compound, symmetry, case, method, remark, result, expt.
gas-phase reaction HfMe2 → HfMe + Me, -, -, a collision-limit estimate on ωB97M-V//PBE0-D3(BJ), not checked against measurements; spin-orbit coupling is treated only roughly, "log10(k∞,max/s⁻¹) at 200 °C -15.9; log10(k∞,max/s⁻¹) at 300 °C -10.2; log10(k∞,max/s⁻¹) at 400 °C -6.2", -
t-Hf0.5Zr0.5O2:Y (P42/nmc) with 12.5% Y on the cation sublattice and 3.12% charge-compensating V_O on the O sublattice, -, "epitaxially strained to the (001) plane of the polar phase at +2% biaxial strain, in its own lowest-energy orientation, single Hf14Zr14Y4O62 SQS", r²SCAN+rVV10, "the tetragonal cell is distorted, and is tetragonal only on average", O effective coordination number 3.2; average first-shell bond length of O 2.155 Å, -
hcp Ru(0001) / AlAu2-terminated P21/m AuAl(101) junction, -, "bottom-to-top order, 10:2 surface-cell match, maximum strain 2.7%, 8° twist between close-packed rows of successive crystals", RPBE, the same calculation in r2SCAN missed its lab check; an idealized interface, "interfacial work of adhesion, AuAl overlayer on Ru 2.53 J/m²", -
a free-standing (101) film of 8 cation layers cut from polar orthorhombic (Pca21) ZrO2, -, "polar axis c, at -1.5% biaxial strain, with 1 × (OH⁻ added on the positive face and H⁺ added on the negative face) per 36 Å² cell", r²SCAN+rVV10, not checked against measurements, "deviation of the cation interplanar spacing d_7,8 from its bulk value (planes indexed from the surface with positive polarization charge) -9.5 %", -
the transition state of the gas-phase protolysis TaCl5 + (CH3)3CNH2 → Ta((CH3)3CNH)Cl4 + HCl, -, singlet path, ωB97X-D3(BJ), -, distance between the Ta and Cl atoms of the bond being broken 2.82 Å; breaking-bond Ta-Cl MBO 0.39; distance between the H and N atoms of the bond being broken 1.68 Å; breaking-bond H-N MBO 0.14; Ta···N separation in the nascent bond 2.04 Å; BO_Mayer(Ta–N) of the forming bond 0.99, -
InGaZnO4 in the amorphous state, -, "In atom (bonded to 5 O; 3.20 Å from the defect) at interstitial H (charge -1; as H on metal; nearest metals Zn at 1.6 Å, Zn at 1.7 Å, In at 3.2 Å, In at 3.2 Å and Ga at 3.3 Å)", r2SCAN, "not checked against measurements; a learned potential made the glass; usually not the lowest form at this charge; without the cell's charged background, about 0.2 eV higher per unit of positive charge; with the core hole its sign may differ", "initial-state In 1s core-level shift (CLS) from the mean In binding energy in the defect-free film 0.39 eV; ΔEB(In 1s, initial state) with respect to the same site in the defect-free cell 0.00 eV", -
NbN, Fm-3m, -, r2SCAN, "in r2SCAN the structure is unstable, or nearly so, even before it's strained", unit cell dimension a 4.411 Å, "a = 4.392 Å (fcc, stoichiometric)"
sphalerite-type AlN with Gd occupying 8.33% of the cation sublattice, -, "zero stress, one Al44Gd4N48 special quasirandom structure (SQS)", r2SCAN, not checked against measurements, energy relative to the wurtzite phase 56.2 meV per formula unit, -
a-HfO2 slab with 6.7 surface OH per nm², -, "reaction O-[C3H7Cl2Si]* + Hf(NMe2)4 → O-Hf(NMe2)3* + [C3H7Cl2Si]NMe2* (Hf(NMe2)4 = tetrakis(dimethylamido)hafnium) at a full inhibitor layer of trichloro(propyl)silane (bound by Si(nPr)Cl3 + H* → SiC3H7Cl2* + HCl; 2.5 per nm²), less one molecule per cell,, slab cell with a surface area of 1.19 nm²", r²SCAN+rVV10, not checked against measurements; a higher saddle may lie on the way; an unconfirmed saddle; one patch of a glass that a learned potential made, TS energy relative to separated reactants -0.30 eV; Ea from the adsorbed state 0.65 eV, -
elementary step cyclo[C(CH3)CH2CH2CH2CHCH]* → cyclo[C(CH3)CH2CH2CHCHCH]* + H* on the Mo(110) surface, -, -, r²SCAN+rVV10//rev-vdW-DF2, the same calculation in rev-vdW-DF2 missed its lab check, Ea from the adsorbed reactant 0.23 eV, -
H loss from adsorbed Si3H8 to give SiH3SiHSiH3* and H* on the Ni/Si termination of NiSi(111) in the presence of preadsorbed Si (2.6 atoms nm⁻²), -, lateral cell area: 1.16 nm², RPBE//rev-vdW-DF2, "the reactant is unbound in this method, so this means little", Ea from the adsorbed reactant 0.56 eV, -
N on O's site in amorphous In-Ga-Zn oxide (In:Ga:Zn = 3:1:1), -, "at an O site originally bonded to Zn at 1.92 Å, In at 2.06 Å, In at 2.08 Å, Fermi level at the conduction band minimum, against ½N2 and ½O2", HSE06 (relaxed in HSE06), "a learned potential made the glass; not checked against measurements, and a related check on crystals missed; one site in one model", formation energy in charge state +1 5.27 eV; formation energy in charge state 0 4.55 eV; formation energy in charge state -1 3.90 eV, -
amorphous Al2O3 surface with OH at an areal density of 7.2 nm⁻², -, "surface O atom (bonded to H and 2 Al; donating an H bond to O; 2.5 Å below the adsorbate-free surface's top heavy atom) beside intact adsorbed AlHMe2, areal coverage of 0.90 per square nanometer", PBEsol ΔSCF on r²SCAN+rVV10 geometries, "its lab check passed, but had no case like this; one small patch, and a learned potential made the glass; the surface is metastable, as it has a lower form; a bond of the surface opens", BE(O 1s) relative to E_vac of the surface prior to adsorption (single-line experimental calibration) 537.88 eV; oxygen 1s core-electron binding energy shift (ΔCEBE) from the same level in the substrate 1.84 eV, -
aqueous-phase reaction between SiH(NH2)3 and H2O forming Si(OH)(NH2)3 and H2, -, "1 molar in pure water, molecules treated as undissociated, explicit solvent omitted", ωB97M-V/SMD//B3LYP-D4, checked against only a few measurements, ΔG_rxn at 25 °C -89.1 kJ/mol; Eel(products) − Eel(reactants) -78.2 kJ/mol, -
"Bi_4/H:Si(100)-(2×1), each dimer atom singly H-capped", -, "most favorable adsorption geometry found, cluster unreacted with the surface", rev-vdW-DF2, the same calculation in r2SCAN+rVV10 missed its lab check; rests on an intact structure that is metastable against reacting with the surface, per-atom dissociation energy of the supported cluster into isolated adatoms 2.06 eV; detachment energy of one atom to an isolated adatom 3.43 eV, -
Ru substituting for Al at the coincidence interface of RuAl(110) with Ta-terminated WC-type TaN(0001), -, "substituting on the most compressed Al site, one antisite atom per 1.51 nm², matched at 6:10 surface cells, rotated by 24.7°, TaN strained by 1.6% and -0.5%", r2SCAN, "not checked against measurements; an idealized interface, with no sites tried inside the TaN", E_seg relative to a substitutional site in bulk RuAl (negative if bound) 0.10 eV, -
gas-phase reaction Ga(dmamp) → Ga + dmamp, -, dmamp: 1-dimethylamino-2-methyl-2-propoxo, CCSD(T)//PBE0-D3(BJ), not checked against measurements; the program warned about an electronic state, bond dissociation enthalpy at 298 K 442.6 kJ/mol, -
gaseous Si(OCH3)2(OSiH3)(CH2CH2CH3), -, -, ωB97X-D3(BJ), -, dipole moment μ 1.49 D, -
Ti, P6_3/mmc, "I3 stacking fault, also called T2, on the (0001) plane", LDA on r²SCAN geometries, not checked against measurements, fault energy per unit area 415 mJ/m², -
gaseous ScF3, -, name: scandium trifluoride, binary-encounter-Bethe (BEB) theory on Hartree-Fock orbitals with an ωB97M-V threshold, not checked against measurements; Hartree-Fock's electronic state may differ from DFT's, ionization rate constant Kiz for Maxwellian electrons at Te = 2 eV 1.1e-17 m³/s; ionization rate constant Kiz for Maxwellian electrons at Te = 3 eV 2.2e-16 m³/s; ionization rate constant Kiz for Maxwellian electrons at Te = 5 eV 2.7e-15 m³/s; ionization rate constant Kiz for Maxwellian electrons at Te = 10 eV 2.3e-14 m³/s, -
aqueous oxidation of the Si-Si bond of Si(OH)3-SiH3 (a cluster model of silicon) by H2O2 with F⁻, -, "3 extra explicit H2O, preassociated etchant at 1 mol/L, multistep oxidation", PBE0-D3(BJ)/SMD//B3LYP-D4, this method missed its lab check, activation free energy at 25 °C (largest rise from the reactants or any earlier minimum) 69.9 kJ/mol; base-10 logarithm of the per-bond Eyring rate in s⁻¹ at 25 °C and a pre-associated etchant concentration of 1 mol L⁻¹ 0.5, -
SnMe4 adsorbed on α-cristobalite SiO2(101) with 4.9 single silanols per nm², -, "adsorbed without dissociation, 0.61/nm²", r²SCAN+rVV10, -, shortest nonbonded C···H distance between adsorbate C and surface H 2.32 Å; largest Δd(Sn-C) on adsorption 0.012 Å, -
gas-phase ion-pair formation e⁻ + Ir(allyl)(CO)3 → Ir(CO)3⁻ + allyl⁺ + e⁻, -, -, r²SCAN-D4//ωB97X-D3(BJ), not checked against measurements, thermodynamic threshold energy at 0 K 8.21 eV, -
the gas-phase ion-pair formation e⁻ + MoOCl(OtBu) → MoOCl⁻ + OtBu⁺ (rearranged) + e⁻, -, -, ωB97M-V//ωB97X-D3(BJ), not checked against measurements; a ground state's spin is unsure, thermodynamic threshold energy at 0 K 8.54 eV, -